[DFT-r2SCAN] 4H-SiC (P63mc), B on Si's site next to interstitial C, 4H polytype, charge 0, Cs symmetry, local vibrational mode: the 5th highest of 5, mostly of atoms other than the defect's C and B, in a phonon gap: modal kinetic energy fraction (one C at 1.52 Å from the defect C) = 0.69, mode kinetic energy fraction on the larger contributor of 2 nearby Si atoms = 0.06, fraction of the mode's kinetic energy on a nearby Si atom (smaller contribution of 2 such atoms) = 0.06
[DFT-r2SCAN] β-Si3N4, C at an interstitial site (C_i), charge +2, Cs symmetry, local vibrational mode: the 2nd highest of 2, in a phonon gap (remark: the structure may be metastable in r2SCAN; may lie within the host's longitudinal optical band): kinetic energy distribution (KED) fraction for the more strongly contributing of 2 N atoms located 1.39 Å from the defect C = 0.27, fractional contribution to the mode's kinetic energy from the smaller contributor of 2 nitrogen atoms 1.39 Å from the defect's carbon = 0.25, fractional contribution of the defect's carbon atom to the kinetic energy of the mode = 0.12, mode KE fraction on one nearby Si = 0.06
[DFT-r2SCAN] alpha-Al2O3, N at an interstitial site (N_i), charge -1, C1 symmetry, local vibrational mode: the highest of 2, mainly a stretch of O-N: mode kinetic energy fraction on O at 1.49 Å from the defect's N = 0.51, fractional contribution of the defect's nitrogen atom to the kinetic energy of the mode = 0.37, mode KE fraction on one nearby O = 0.08, tilt of the defect N atom's oscillation direction away from the c-axis = 45 deg
[DFT-r2SCAN] Si, complex of C at an interstitial site and substitutional Ga (C_i–Ga_Si), charge -1, Cs symmetry, local vibrational mode: the 2nd highest of 3: fractional contribution of the defect's carbon atom to the kinetic energy of the mode = 0.71, fractional contribution to the mode kinetic energy from a Si neighbour 1.75 Å away from the C of the defect = 0.20, fractional contribution to the mode kinetic energy from a Si neighbour 1.81 Å away from the C of the defect = 0.06, fractional contribution to the mode kinetic energy from a Si neighbour 1.78 Å away from the C of the defect = 0.02, displacement angle θ relative to ⟨111⟩ (defect C) = 24 deg
[DFT-r2SCAN] α-quartz SiO2 (P3221), C on Si's site next to interstitial K, charge 0, C1 symmetry, local vibrational mode: the 3rd highest of 3, in a phonon gap (remark: may lie within the host's longitudinal optical band): mode kinetic energy fraction on O at 1.39 Å from the defect's C = 0.31, mode kinetic energy fraction on the larger contributor of 2 nearby Si atoms = 0.25, mode kinetic energy fraction on O at 1.38 Å from the defect's C = 0.14, fractional contribution of the defect's carbon atom to the kinetic energy of the mode = 0.14, fraction of the mode's kinetic energy on a nearby Si atom (smaller contribution of 2 such atoms) = 0.06, mode kinetic energy fraction on O at 1.32 Å from the defect's C = 0.03
[DFT-r2SCAN] monoclinic HfO2 (P21/c), Si on Hf's site next to Sr on Hf's site, charge -2, C1 symmetry, local vibrational mode: the 2nd highest of 3: mode kinetic energy fraction on O at 1.66 Å from the defect's Si = 0.38, mode kinetic energy fraction on O at 1.67 Å from the defect's Si = 0.28, fractional contribution of the defect's silicon atom to the kinetic energy of the mode = 0.23
[DFT-r2SCAN] GaN, complex of Li at an interstitial site and a substitutional Li impurity at the Ga site (Li_i–Li_Ga), charge -1, Cs symmetry, local vibrational mode: the 7th highest of 9 found about its light atoms, mostly of atoms other than the defect's Li and Li, in a phonon gap (remark: further local modes may be missing): mode kinetic energy fraction on N at 1.85 Å from the defect's Li = 0.04